monoclinic indium tantalate, ε_biax = -1% in the (001) plane; DFT-PBEsol (remark: doubtful); hole eff. mass (directional harmonic avg.) 1.983 m_0
La2CF2 (R-3m); TASK (remark: doubtful); hole eff. mass (directional harmonic avg.) 2.241 m_0
CsLi3Ta4S12 (Im-3); N12 (remark: doubtful: the gap is so narrow that the bands may be inverted); hole eff. mass (directional harmonic avg.) 0.115 m_0
BiSn2AsSe2S3 (Cm); DFT-r2SCAN (remark: doubtful: the gap is so narrow that the bands may be inverted); hole eff. mass (directional harmonic avg.) 0.394 m_0
lithium cobalt tin sulfide (Li4CoSn2S7) (C2); DFT-PBEsol (remark: doubtful); hole eff. mass (directional harmonic avg.) 3.174 m_0
intermetallic Ti2RuNiBi2 (I-42d), ε_biax = +1.6% in the (001) plane; DFT-PBEsol (remark: doubtful: the gap is so narrow that the bands may be inverted); hole eff. mass (directional harmonic avg.) 0.696 m_0
GeSi5 (C222); DFT-PBEsol; hole eff. mass (directional harmonic avg.) 0.202 m_0
RbLi2BrCl2 (Immm), -1.6% uniaxial strain along [010]; DFT-r2SCAN (remark: doubtful); hole eff. mass (directional harmonic avg.) 1.549 m_0
sodium lithium iodide (Na4LiI5) (R-3m); mBJ (remark: doubtful); hole eff. mass (directional harmonic avg.) 1.295 m_0
fcc argon (Fm-3m), ε_biax = -0.8% in the (111) plane; r2SCAN+D3(BJ) (remark: doubtful); hole eff. mass (directional harmonic avg.) 2.742 m_0
C4H7I2NS2 (Cc); WC; hole eff. mass (directional harmonic avg.) 3.823 m_0
KRb5Ag2Br4 (C2/m), -2.25% uniaxial strain along [100]; DFT-PBEsol (remark: doubtful); hole eff. mass (directional harmonic avg.) 1.421 m_0
silver gold cadmium oxide (AgAuCdO2) (C2/c); DFT-r2SCAN (remark: doubtful); hole eff. mass (directional harmonic avg.) 0.449 m_0
Al5InSbAs5 (P3m1); DFT-PBEsol; hole eff. mass (directional harmonic avg.) 0.242 m_0
MgCd3S2Te2 (Pmm2), ε_biax = +1.6% in the (100) plane; DFT-PBEsol; hole eff. mass (directional harmonic avg.) 0.247 m_0; strain energy 3.133 meV/atom; average in-plane stress (tensile positive) 1.187 GPa
ZnMg3CsPAs2 (Pmm2), ε_biax = -1% in the (010) plane; DFT-r2SCAN; hole eff. mass (directional harmonic avg.) 0.448 m_0; median ħω of optical transitions 4.442 eV; strain energy 1.421 meV/atom; average in-plane stress (tensile positive) -0.847 GPa
chalcopyrite zinc germanium phosphide, biaxially strained by -1.5% in the (110) plane, cell otherwise fixed; vdW-DF2; hole eff. mass (directional harmonic avg.) 0.124 m_0; strain energy 5.171 meV/atom; average in-plane stress (tensile positive) -2.397 GPa; vs measured: unstrained ZnGeP2 (I-42d): hole mass 0.5 m_e (260 to 430 K, transport)
C10H8N6 (P2_1/c), under +3.38% shear between [100] and [010]; r2SCAN+D4 (remark: doubtful); hole eff. mass (directional harmonic avg.) 3.365 m_0
C10H10Br6IN2P (C2/m); DFT (LDA) (remark: doubtful); hole eff. mass (directional harmonic avg.) 1.335 m_0
C11H17NO3 (P1), uniaxial strain ∥ [001]: +0.75%; rVV10 (remark: doubtful); hole eff. mass (directional harmonic avg.) 4.442 m_0
NaKPH (P3m1), uniaxial strain ∥ [11-20]: +1.5%; DFT-r2SCAN; hole eff. mass (directional harmonic avg.) 1.165 m_0; strain energy 0.631 meV/atom; stress along the uniaxial loading direction (positive for tension) 0.586 GPa
CuAgAl2Te4 (Aem2); vdW-DF3-opt1 (remark: doubtful: the gap is so narrow that the bands may be inverted); hole eff. mass (directional harmonic avg.) 0.482 m_0
zinc silicate-II, uniaxial strain ∥ [001]: -1%; TPSS (remark: doubtful); hole eff. mass (directional harmonic avg.) 2.696 m_0
C18H4F4N4S4 (P-1); rVV10; hole eff. mass (directional harmonic avg.) 2.912 m_0
AsOFCl2 (P2_1/c); r2SCAN+D3(BJ) (remark: doubtful); hole eff. mass (directional harmonic avg.) 5.865 m_0
C6H12Te2 (P-1); rVV10; hole eff. mass (directional harmonic avg.) 2.923 m_0
C28H30O2S2 (P-1), under 3 GPa; r2SCAN+D4 (remark: doubtful: the cell isn't fully relaxed); hole eff. mass (directional harmonic avg.) 1.555 m_0
SnSi5N8 (F-43m); rev-vdW-DF2; hole eff. mass (directional harmonic avg.) 0.886 m_0
silicon tetrachloride (SiCl4) (I-43m); PBEsol+D3(BJ); hole eff. mass (directional harmonic avg.) 2.952 m_0
calcium lead selenide (Ca3PbSe4) (P4/mmm); DFT-PBEsol; hole eff. mass (directional harmonic avg.) 0.150 m_0; polycrystalline shear modulus in the Voigt-Reuss-Hill approximation 31.85 GPa; aggregate Young's modulus Y (VRH) 79.52 GPa; elastic stiffness c11 94.63 GPa; elastic stiffness c12 46.09 GPa
C6H8N2O2 (P2_1/c), ε_biax = +1.2% in the (001) plane; r2SCAN+D3(BJ); hole eff. mass (directional harmonic avg.) 2.896 m_0
Ge2Se5 (C2/m); DFT-r2SCAN (remark: doubtful); hole eff. mass (directional harmonic avg.) 0.243 m_0